monoclinic C17H16BrNO (space group P21) by r²SCAN+rVV10 → mean Bader charge on carbon atoms 0.08 e, mean Bader charge on hydrogen atoms 0.08 e, mean Bader charge on oxygen atoms -1.21 e, mean Bader charge on nitrogen atoms -1.24 e, mean Bader charge on bromine atoms -0.14 e
triclinic C8H5FeNO2S (space group P-1) by r²SCAN+rVV10 → mean Bader charge on nitrogen atoms -1.30 e, mean Bader charge on hydrogen atoms 0.12 e, mean Bader charge on iron atoms 0.90 e, mean Bader charge on carbon atoms 0.25 e, mean Bader charge on oxygen atoms -1.20 e, mean Bader charge on sulfur atoms 0.16 e
rhombohedral Zr5C3As2 (space group R-3m) by DFT-r2SCAN → mean Bader charge on zirconium atoms 1.85 e, mean Bader charge on carbon atoms -2.12 e, mean Bader charge on arsenic atoms -1.43 e
KLaPdO3 (space group C2/m) by DFT-r2SCAN → mean Bader charge on potassium atoms 0.82 e, mean Bader charge on lanthanum atoms 2.09 e, mean Bader charge on palladium atoms 0.75 e, mean Bader charge on oxygen atoms -1.22 e